Computed values

## orthorhombic Sc4InN5 (Immm), (100) plane strained biaxially by +1.5%, remaining dimensions unchanged
PBEsol results
hole mass (harmonic mean over directions): 0.482 m_e
energy relative to the unstrained cell: 7.568 meV/atom
mean in-plane stress, positive in tension: 7.131 GPa

## YSc2InN4 (R3m), +1.5% biaxial strain in the (0001) plane, other dimensions held
r2SCAN results
remark: doubtful
hole mass (harmonic mean over directions): 0.580 m_e

## tetragonal Hf3ZrO8 (P-4m2), (001) plane strained biaxially by +2.4%, remaining dimensions unchanged
LDA results
remark: doubtful
hole mass (harmonic mean over directions): 1.481 m_e

## monoclinic In3AlN4 (Pm)
LDA results
hole mass (harmonic mean over directions): 0.178 m_e

## monoclinic Ge3Si3N8 (Pm), [100] axis strained uniaxially by +3%
GLLB-SC results
remark: doubtful
hole mass (harmonic mean over directions): 1.913 m_e

## Ba2TiPbO6 (Amm2), -1.5% biaxial strain in the (001) plane
r2SCAN results
remark: doubtful
hole mass (harmonic mean over directions): 0.605 m_e

## rhombohedral In3GaO6 (R3), (0001) plane strained biaxially by +2%, remaining dimensions unchanged
r2SCAN results
hole mass (harmonic mean over directions): 2.807 m_e
energy relative to the unstrained cell: 13.00 meV/atom
mean in-plane stress, positive in tension: 8.738 GPa

## demicheleite-(Br) (BiSBr), [010] axis strained uniaxially by +1.2%
PBE+D3(BJ) results
hole mass (harmonic mean over directions): 0.739 m_e
energy relative to the unstrained cell: 0.544 meV/atom
uniaxial stress, positive in tension: 0.543 GPa

## BaSrZr2O6 (Amm2), +3.6% biaxial strain in the (001) plane
r2SCAN results
remark: doubtful
hole mass (harmonic mean over directions): 1.329 m_e

## monoclinic LuScSi2O7 (C2), (001) in-plane biaxial strain of +1.5%
PBEsol results
remark: doubtful
hole mass (harmonic mean over directions): 2.442 m_e

## monoclinic HfO2 (P21/c), P = 5 GPa
PBEsol results
remark: doubtful
hole mass (harmonic mean over directions): 1.939 m_e

## monoclinic Cu2InGaO4 (C2/m), P = 2.5 GPa
mBJ results
remark: doubtful
hole mass (harmonic mean over directions): 3.323 m_e

## rhombohedral RbLiTa2O6 (R3m)
PBE results
hole mass (harmonic mean over directions): 1.545 m_e

## monoclinic GeSSe (C2), atomic ordering with C2 symmetry
LDA results
hole mass (harmonic mean over directions): 0.511 m_e

## tetragonal SnWO5 (I4mm)
LDA results
remark: doubtful
hole mass (harmonic mean over directions): 1.520 m_e

## Sn2BiPCl2, ultrathin sheet
r2SCAN results
hole mass (harmonic mean over directions): 0.137 m_e

## TeMoO6 (P4/mbm), at 15 GPa
r2SCAN results
remark: doubtful
hole mass (harmonic mean over directions): 1.776 m_e

## Ge5SiP6 (Cm), +2.4% uniaxial strain along [100], other dimensions held
LDA results
remark: doubtful: the gap is so narrow that the bands may be inverted
hole mass (harmonic mean over directions): 0.290 m_e

## tetragonal MgSnN2 (I-42d)
vdW-DF-cx results
hole mass (harmonic mean over directions): 0.340 m_e

## orthorhombic InAl2As3 (C222)
LDA results
hole mass (harmonic mean over directions): 0.163 m_e

## orthorhombic In2GaAlAs4 (Pmm2), (100) in-plane biaxial strain of -1.6%
PBE results
hole mass (harmonic mean over directions): 0.090 m_e

## SbNb2PO10 (Pm)
PBEsol results
remark: doubtful
hole mass (harmonic mean over directions): 4.828 m_e

## LaYGeI2, ultrathin sheet, both in-plane lattice constants changed by +0.75%
LDA (VWN) results
hole mass (harmonic mean over directions): 0.495 m_e

## monoclinic Al3As2PO12 (C2), [001] axis strained uniaxially by +0.8%
PBE results
remark: doubtful
hole mass (harmonic mean over directions): 7.869 m_e